| compound | case | functional | remark | result |
|---|---|---|---|---|
| α-cristobalite SiO2(101) with 4.9 Si-H per nm² | etch step (*O)3SiH + HCl(g) → (*O)3SiCl + H2(g) (HCl replacing H), lateral cell size: 1.63 nm² | transition-state theory on HSE06-D3(BJ)//r²SCAN+rVV10 | r2SCAN+rVV10 missed its lab check on barriers | log₁₀[r(1 Torr, 25 °C)/s⁻¹] for reaction from the gas phase (r per free site) -23.0; log₁₀[r(1 Torr, 250 °C)/s⁻¹] for reaction from the gas phase (r per free site) -12.0; log₁₀[r(1 Torr, 600 °C)/s⁻¹] for reaction from the gas phase (r per free site) -6.0; log base 10 of the per-second reaction rate constant of the adsorbed species at 25 °C -17.6; log base 10 of the per-second reaction rate constant of the adsorbed species at 250 °C -5.0 |
| Si0.5Ge0.5(100)-(2×1), with one H on each dimer atom, after adsorbing 4.9 HF per nm² | 1.23 nm² cell | HSE06//r²SCAN+rVV10 | a rebuilt layer, which a real surface needn't reach; one random arrangement of the alloy; r2SCAN+rVV10 missed its lab check on level shifts | vacuum level shift relative to the unmodified surface, referenced to the electrostatic potential deep in the slab 0.50 eV |
| tetragonal (P42/nmc) ZrO2 with Mg on 6.25% of the cation sites and compensating vacancies on 3.12% of the O sites | clamped to the polar phase's (111) plane at 0% biaxial strain, in its own lowest orientation, one quasi-random Zr30Mg2O62 cell | r²SCAN+rVV10 | - | mean Born charge of magnesium 2.27 e; mean Born charge of zirconium 5.34 e; mean Born charge of oxygen -2.66 e |
| gaseous In(NH3) | name: ammineindium | binary-encounter-Bethe (BEB) theory on Hartree-Fock orbitals with an ωB97M-V threshold | not checked against measurements | total electron-impact ionization cross section at 50 eV 8.95 Å²; total electron-impact ionization cross section at 70 eV 8.84 Å²; total electron-impact ionization cross section at 100 eV 8.25 Å²; total electron-impact ionization cross section at 200 eV 6.39 Å²; total electron-impact ionization cross section at 500 eV 3.80 Å²; total electron-impact ionization cross section at 1000 eV 2.34 Å² |
| amorphous mixed oxide of indium, gallium and zinc in the atomic proportions 1:3:2 | In atom (neighbours O at 2.18, 2.19, 2.20, 2.21, 2.24 and 2.31 Å; nearest metal In at 3.27 Å; 4.57 Å from the defect) at an O vacancy holding two H (charge +1; as one H on metal and a hydroxyl; the missing O was bonded to 2 Ga and 2 Zn; nearest metals Zn at 1.7 Å, Ga at 1.9 Å, Ga at 2.3 Å, Zn at 2.5 Å and Ga at 3.4 Å) | LAK on r²SCAN geometries | a learned potential made the glass; it may ionize in a larger cell; this form is never the stable one in HSE06 | s-projected atomic spin population (PAW sphere) 0.009 electrons; p contribution to the atom's net spin in its projector augmented-wave (PAW) sphere 0.003 electrons; local d spin magnetization in the PAW sphere 0.001 electrons |
| Si28B6P4O75 glass (a borophosphosilicate with Si, B and P in the atomic proportions 14:3:2) | one Ne atom, at one cell's bottleneck, in a ring of 5 Si, 1 B, 1 P and 7 O atoms, centred 2.25 Å from the nearest atom of the undisturbed glass, closest contact Ne to B 2.47 Å | PBE0-D3(BJ) on r²SCAN+rVV10 geometries | not checked against measurements; the glass is a bond-switching model | activation energy of permeability (peak of the lowest-barrier path across the glass, gas-phase reference) 0.33 eV; overall diffusion barrier along the optimal minimum-energy path (MEP) through the glass, referenced to the lowest-energy site 0.41 eV |
| surface reaction BH3_ads → BH2_ads + H_ads on Mo(110) with 1.7 × 10¹⁴ cm⁻² of preadsorbed (CH3)3CN | periodic surface cell of 1.75 square nanometres | rev-vdW-DF2 | - | d_TS(B-H), breaking bond 1.80 Å; magnitude of the imaginary frequency at the transition state in the rigid-slab approximation 658 1/cm; q_Bader(ads) at the TS -0.90 e; ZPE correction to the forward barrier -0.10 eV |
| an intermediate of the gas-phase ligand exchange Ga(CH3)3 + AlI3 → Ga(CH3)2I + Al(CH3)I2 | singlet, with both the old and the new bonds | ωB97X-D3(BJ) | - | entropy relative to the separated reactants at 298 K and 1 bar -179.2 J/(mol K); Ga–Al bond length (additional bond between the reactants) 2.85 Å; Ga-Al Mayer bond order (extra bond between the reactants) 0.14; Hirshfeld partial charge summed over the first reactant's atoms 0.12 e |
| amorphous mixed oxide of indium, gallium and zinc in the atomic proportions 10:1:1 | In atom (bonded to 5 O; 3.56 Å from the defect) at an O vacancy holding one H (charge +1; as H on metal; the missing O was bonded to 2 In and 1 Ga; nearest metals Ga at 2.0 Å, In at 2.4 Å, In at 2.7 Å, In at 3.1 Å and In at 3.3 Å) | DFT (r2SCAN) | such values missed their lab check, which had only other elements; a learned potential made the glass; the sign means little, as η is near 1 | C_Q(¹¹⁵In) -148 MHz; electric-field-gradient (EFG) asymmetry η 0.96 |
| hydroxylated wurtzite ZnO(0001) (5.6 bridging OH/nm²) | reaction O-H* + HfCl4 → O-HfCl3* + HCl, 1.08 nm² periodic slab model | rev-vdW-DF2//r²SCAN+rVV10 | r2SCAN+rVV10 missed its lab check on barriers; includes a rearrangement of the surface; other bonds change too; the polar slab has an unscreened field | E_TS − E_IS, with the adsorbed state as initial state (IS) 0.94 eV |
| Al(CH3)Cl2 adsorbed on Al3Sc(111) exposing both Al and Sc atoms | - | r²SCAN+rVV10//rev-vdW-DF2 | the same calculation in rev-vdW-DF2 missed its lab check on binding energies | Gibbs free energy change on adsorption (harmonic) at 200 °C and 10 Pa -0.49 eV; Gibbs free energy change on adsorption (harmonic) at 300 °C and 10 Pa -0.24 eV; Gibbs free energy change on adsorption (harmonic) at 400 °C and 10 Pa 0.01 eV |
| wurtzite GaN alloyed with Ca and Sn at 8.33% and 8.33% of the cation sites, respectively | 0 GPa, Ga40Ca4Sn4N48 quasirandom supercell, single configuration | DFT (r2SCAN) | not checked against measurements | piezoelectric coupling coefficient k_t^2 2.7 % |